{"formula": "HCOOH* dissociation into HCO* and OH* on Cl-precovered Ir(111) (7.8 Cl/nm²)", "case": "lateral cell area: 1.03 nm²", "xc": "rev-vdW-DF2", "remark": "this method missed its lab check on clean surfaces' barriers; the layer rearranges into a higher form than its reference, and a lower one may exist; the search may have missed a lower arrangement of the layer; it binds differently on the clean surface", "ΔΔE_TS (covered − clean, each vs. gas phase) [eV]": 1.12}